Calculated properties

MoF5/SiH3Cl thermal ALD of MoSi2 on Mo/Si-terminated tetragonal MoSi2(110), doses: 10 Pa for 2 s then 100 Pa for 10 s, with 5 s purges
functional: a mean-field microkinetic model on rev-vdW-DF2 (worse than guessing on published processes)
remark: this model missed its lab check; growth from the precursor alone may be false; some by-products' volatility is assumed; by-products leave only because the model's crowding weakens their binding; a dose's limit may be the assumed depth at some temperatures
maximum ALD window temperature in a 50–400 °C scan: 400 °C